First-principles data

An O atom (of a hydroxyl; neighbours Zn at 1.97 Å (which has 4 O), Zn at 2.07 Å (4 O), Zn at 2.08 Å (4 O); H at 0.973 Å; 0.97 Å from the defect) at interstitial H (charge +1; as a hydroxyl; nearest metals Zn at 2.5 Å, Zn at 2.5 Å, Zn at 2.5 Å, Zn at 2.8 Å and Zn at 2.8 Å) in non-crystalline Ga-Zn oxide of metal composition Ga:Zn = 1:2 (1 eV broadening, energies calibrated against the measured ZnO peak) was studied in r²SCAN with half a core hole (remark: such values missed their lab check; a learned potential made the glass), where its E_onset (O K-edge, σ = 0.25 Mb) equals 534.41 eV, its O K-edge XAS intensity-weighted average energy (IWAE, 528–548 eV) equals 540.07 eV, its position of the 1st of 3 absorption peaks at the O K edge equals 537.2 eV, its O K-edge NEXAFS peak energy (2nd peak out of 3) equals 538.8 eV and its oxygen K-edge NEXAFS peak position (3rd peak out of 3) equals 543.9 eV.
a single Ta adatom on Mg(0001) was studied in r²SCAN+rVV10 (remark: this method missed its lab check on barriers; a lower route may have been missed), where its exchange-mechanism migration barrier of the adatom at the surface equals 0.588 eV.
Within r²SCAN + T-matrix and Boltzmann transport, Zn_C in cubic diamond (carbon) (charge-neutral, N↑ − N↓ = 2) (remark: this method missed its lab check; leaves out scattering by the defect's spin or reorientation; rough, as it's largely extrapolated to long waves; rough, as its spin state depends on the k-points) is found to have a κ_lat(300 K) at a defect concentration of 1×10²¹ cm⁻³ of 62.3 W/m·K.
Within optB88-vdW//rev-vdW-DF2, the reaction Al(N(CH3)2)(iPr-amd)* → Al(N(CH3)2)* + iPr-amd* on Al-terminated Ni2Al3(10-11) (iPr-amd: N,N'-diisopropylacetamidinate) (remark: this method puts whole depositions too far uphill) is found to have a reaction energy for separately adsorbed reactants and products of -0.10 eV.
Co_Ta in Ta5N6 (#193) (most favorable crystallographically distinct site) was studied in r²SCAN, where its QTAIM atomic charge q(Co) equals 0.93 e, its Co site moment, m(Co) equals 1.88 Bohr magnetons, its Ω_rel equals -1.6 Å³, its shortest Co-N interatomic distance equals 2.17 Å and its shortest Co-Ta interatomic distance equals 2.78 Å.
Within r²SCAN on r²SCAN+rVV10 geometries, a C atom (in C9H24N3Ti; bonded to 3 H and N; one of 3 alike) of the adsorbed product of the step O-H* + Ti(NEtMe)4 → O-Ti(NEtMe)3* + HNEtMe on hydroxylated anatase TiO2(001) at a terminal OH coverage of 4.7 nm⁻² (adsorbed at an areal density of 0.78/nm²) (remark: the real surface's full reconstruction is left out; the product may have lower forms) is found to have a ground-state QTAIM charge of C of 0.33 e, a Bader charge of C with the core hole (hole charge included) of -0.74 e, a Bader electrons gained by the adsorbate upon core-hole creation (overestimates the charge transfer) of 0.09 and a CLS_max − CLS_min for C 1s over like atoms (initial state) of 0.07 eV.
Within HSE06, N on B's site next to a vacancy of B in h-BN (P63/mmc) (at the measured lattice, charge 0, spin 1/2, about Cs symmetry, nucleus: N with 3 N at 1.23 to 1.39 Å, part of the defect, 3.92 Å from the atom with the most spin) is found to have an isotropic hyperfine parameter A_iso of ¹⁴N of -0.61 MHz, a dipolar hyperfine coupling T of ¹⁴N (A∥ = A_iso + 2T) of 0.19 MHz, a ¹⁴N quadrupole coupling constant e²qQ/h of 1.52 MHz, a ηQ of 0.03, a spin-up minus spin-down electron count in the atom's Voronoi cell of -0.002 electrons and a p-projected spin magnetization within the atom's PAW sphere of -0.001 electrons.
the reaction SiFCH3* → SiCH3* + F* on Si-terminated C49-TiSi2(021) (axes a < c < b) was studied in optB88-vdW//rev-vdW-DF2 (remark: not checked against measurements), where its reaction energy for separately adsorbed reactants and products equals -0.14 eV.
Within r²SCAN, boron grain-boundary diffusion along the CSL Σ5 (310)[001] symmetric tilt boundary in face-centred cubic iridium (remark: this method missed its lab check) is found to have a segregation energy relative to the most stable site in bulk Ir (negative = favourable) of -1.77 eV.
self-trapped holes (a peroxide at charge +2) in amorphous In-Ga-Zn oxide (In:Ga:Zn = 2:1:2) (spread over atoms within a few Å of an O site at the valence-band edge, originally coordinated by Zn at 1.91 Å, Zn at 1.95 Å, In at 2.04 Å and Zn at 2.22 Å) was studied in HSE06 (remark: a learned potential made the glass; not checked against measurements, and a related check on crystals missed; a single hole may be bound too weakly; one site in one model), where its effective correlation energy U_eff equals -0.65 eV.
An In atom (bonded to 6 O; 3.44 Å from the defect) at an O vacancy holding one H (charge -1; as H on metal; the missing O was bonded to 1 In and 2 Ga; nearest metals In at 1.5 Å, Ga at 2.1 Å, Ga at 2.1 Å, In at 3.2 Å and Ga at 3.4 Å) in amorphous In-Ga oxide (In:Ga = 2:1) was studied in r²SCAN (remark: such values missed their lab check, which had only other elements; a learned potential made the glass; the structure isn't a minimum in HSE06; it may ionize in a larger cell; metals trap two of the electrons, and in HSE06 such forms are almost never as stable as charge +1), where its ¹¹⁵In quadrupole coupling C_Q (eQV_zz/h) equals 209 MHz and its asymmetry parameter η of the electric field gradient tensor equals 0.70.
Within DD-PBE0 on HSE06 geometries, a nearest-neighbor Al_Hf–La_Hf pair in HZO (HfZrO4) (#7) (polar orthorhombic phase, Hf and Zr in alternate (001) planes, charge -1, spin 1/2, about C1 symmetry, nucleus: Zr with 7 O at 2.02 to 2.28 Å, 2.28 Å from the atom with the most spin) (remark: this charge is never the stable one; the isotropic part lacks core polarization) is found to have a Zr-91 spin-dipolar hyperfine constant A_dip (A∥ = A_iso + 2A_dip) of 0.32 MHz.
An O atom (bonded to 2 In and 1 Zn at 1.99 to 2.18 Å) in non-crystalline In-Zn oxide of metal composition In:Zn = 2:1 (defect-free quenched configuration #8) was studied in LAK on r²SCAN geometries (remark: such values missed their lab check; a learned potential made the glass), where its ¹⁷O quadrupole coupling constant (C_Q) equals 2.90 MHz.
Within r²SCAN, Vac_Si^{0} in nickel disilicide (NiSi2) (#225) (remark: not checked against measurements) is found to have a formation energy referenced to bulk Si of 0.17 eV.
Within r²SCAN+rVV10, the etch step (*N)2(*NH)SiH + HCl(g) → (*N)2(*NH)SiCl + H2(g) (HCl replacing H) on β-phase Si3N4 (0001) surface functionalized with NH2 at 6.0 groups/nm² and NH at 6.0 groups/nm² (computational cell spanning 1.50 nm² in the surface plane) (remark: this method missed its lab check on barriers; a higher saddle may lie on the way; a proton is already shared or passed in the adsorbed state) is found to have an E_act (adsorbed reactants → TS) of 1.93 eV.
Within binary-encounter-Bethe (BEB) theory on G0W0 levels//ωB97X-D3(BJ), gaseous CoCl2(thf) (name: dichloro(tetrahydrofuran)cobalt) (remark: not checked against measurements) is found to have a total electron impact ionisation cross-section at 10 eV of 0.00443 Å², a total electron impact ionisation cross-section at 12 eV of 0.621 Å², a total electron impact ionisation cross-section at 15 eV of 2.83 Å², a total electron impact ionisation cross-section at 20 eV of 7.14 Å², a total electron impact ionisation cross-section at 30 eV of 13.8 Å² and a total electron impact ionisation cross-section at 50 eV of 19.8 Å².
Vanadium on the silicon site complexed with a vacant silicon site in 4H-silicon carbide (4H polytype, charge -1, spin 1, on the hexagonal site of Si and the quasi-cubic site of Si, about Cs symmetry, nucleus: Si with 4 C at 1.83 to 1.91 Å, 3.68 Å from the atom with the most spin, mean of 2 alike) was studied in r²SCAN on HSE06 geometries (remark: the isotropic part lacks core polarization), where its ²⁹Si isotropic hyperfine coupling constant equals 12.2 MHz and its ²⁹Si anisotropic hyperfine parameter b (with A∥ = a + 2b) equals -0.56 MHz.
Within HISS, Al on Zn's site next to a vacancy of In in InGaZnO4 (P2/m) (with its cations ordered, on the In site with 6 O neighbours at a mean 2.19 Å, net spin 1 μB at charge +1 and 2 μB at charge 0, in a metastable form at charge +1) (remark: the same atoms are lower as another defect; may be a broken-symmetry spin state; one charge is never the lowest (negative U); the spin is unsure; the carrier's state changes on the way, so the curve is extrapolated; from an extrapolated curve; such barriers missed their lab check, and real ones can be far lower) is found to have a classical electron capture barrier at charge +1 from the configuration coordinate diagram of 0.32 eV.
Within r²SCAN on HSE06 geometries, a nearest-neighbor N_i–N_i pair in wurtzite aluminum nitride (#186) (charge +1, spin 1/2, about C1 symmetry, nucleus: Al with 4 N at 1.87 to 1.88 Å, 2.66 Å from the atom with the most spin) (remark: the isotropic part lacks core polarization) is found to have a ²⁷Al Fermi contact coupling A_iso of 17.0 MHz and a ²⁷Al dipolar hyperfine coupling b (A∥ = a_iso + 2b) of 1.90 MHz.
Within RPBE//r²SCAN+rVV10, the reaction Mg-O-H* + SiH3(NiPr2) → Mg-O-SiH3* + HNiPr2 (next cycle's ligand exchange; following O-H* + MgCp2 → O-Mg(C5H5)* + CpH and then O-Mg(C5H5)* + H2O → O-Mg(OH)* + CpH; the grafted Mg is bonded to two O and one OH of the surface) on (101)-oriented alpha-cristobalite SiO2 with a silanol number of 4.9 OH/nm2 (all single silanols) (calculated in a cell of 1.63 square nanometers) (remark: not checked against measurements; includes a rearrangement of the surface; the reference surface relaxed to a lower form; the starting fragment isn't quite the equation's; the surface rearranged as it relaxed) is found to have an energy of adsorption of the unreacted species (exothermic taken as negative) of -0.01 eV.
Within rev-vdW-DF2, an ordered monolayer of the phosphonic acid C4H11O3P (R-PO(OH)2 → RPO3* + H2, R = butyl) on bare Pt(111) surface (remark: not checked against measurements; a small difference, which magnifies errors) is found to have a differential reaction energy per molecule from 3.75 to 4.28 molecules/nm² (negative = favorable) of -0.4 eV and a differential reaction energy per molecule from 4.28 to 5.00 molecules/nm² (negative = favorable) of 0.2 eV.
one scandium atom incorporated at the ruthenium lattice site 2.2 Å below the ruthenium/silicon-terminated (110) surface of RuSi with the CsCl-type structure was studied in r²SCAN+rVV10 on rescaled rev-vdW-DF2 geometries (remark: the same calculation in rev-vdW-DF2 missed its lab check on pure metals), where its substitution energy of Sc for Ru relative to bulk Sc and bulk Ru equals 0.90 eV and its segregation energy E_seg with respect to the same type of site at a depth of 4.2 Å (negative if this site is favoured) equals -0.77 eV.
Within DD-r²SCAN, N_O in tetragonal rutile tin dioxide (M_tot = 2 μ_B at q = +3, M_tot = 1 μ_B at q = +2) (remark: it has rearranged away from the named sites; one charge is never the lowest (negative U); such values missed their lab check) is found to have a Franck–Condon relaxation energy in charge state +3 after a vertical transition from charge state +2 of 1.55 eV, a SHR in charge state +3, from the geometry of charge state +2 of 44, an effective vibrational energy ħΩ of the charge +3 state along the +3/+2 configuration coordinate of 31 meV, a Franck–Condon relaxation energy in charge state +2 after a vertical transition from charge state +3 of 1.72 eV, a SHR in charge state +2, from the geometry of charge state +3 of 47 and an effective vibrational energy ħΩ of the charge +2 state along the +3/+2 configuration coordinate of 33 meV.
gaseous ZrH(iPr)3⁺ (doublet, rearranged, cation of: hydridotriisopropylzirconium) was studied in ωB97X-D3(BJ), where its d_min(Zr–H) equals 1.847 Å and its d_min(Zr–C) equals 2.168 Å.